Simulation summary

r2SCAN+U shifted to the HSE06 gap run on Nb₄VO₁₂ (space group P1) finished: refractive index at long wavelengths = 2.22, electronic permittivity = 4.92, refractive index at 589 nm = 2.29, birefringence at long wavelengths = 0.120, birefringence at 589 nm = 0.133, Abbe number = 22
r2SCAN run on Ni₂IrPdSi₂ (space group P4mm) finished: energy of formation = -0.6 eV/atom
r2SCAN run on KCu6P2 (space group P4/mmm) finished: volume = 16 Å³/atom
r2SCAN+rVV10 run on Sr3Ce2UAs6 (space group C2/m) finished: sizes of spin moments (with spin-orbit coupling, Ce) = 0.62 μB, sizes of spin moments (with spin-orbit coupling, U) = 1.45 μB
r2SCAN+rVV10 run on C14H18MgO (space group C2/c) finished: quadrupole coupling size (O) = 12.2 MHz, highest NQR line (O) = 3.35 MHz
r2SCAN run on Ti₁₀FeSb₅ (space group I422) finished: energy of formation = -0.5 eV/atom
r2SCAN run on YMgPt₂Al₂ (space group P3̄m1) finished: resistivity times mean free path along worst axis = 12.0 ×10⁻¹⁶ Ω m²
r2SCAN+rVV10 run on C₁₃H₁₄N₆O₆ (space group P1̄) finished: hole mass (at 9° from b) = 6.7 m_e, hole mass (at 30° from the normal to the bc plane) = 22 m_e
r2SCAN run on Ca₄GeAs (space group P4/mmm) finished: field gradient Vzz (Ca) = -0.99 ×10²¹ V/m², field gradient's asymmetry (Ca) = 0.75, quadrupole coupling size (Ca) = 0.974 MHz, highest NQR line (Ca) = 0.196 MHz, field gradient Vzz (Ge) = 1.03 ×10²¹ V/m², field gradient's asymmetry (Ge) = 0.00
r2SCAN run on HfNiPt (space group P4/nmm) finished: mean interband ε2 from 800 to 2500 nm = 43
r2SCAN run on TaRhIr (space group P63/mmc) finished: elastic constant (C11) = 491 GPa, elastic constant (C12) = 266 GPa, elastic constant (C13) = 161 GPa, elastic constant (C33) = 521 GPa, elastic constant (C44) = 79.6 GPa
r2SCAN run on Mn2Rh3Ge (space group Cmmm) finished: volume = 14 Å³/atom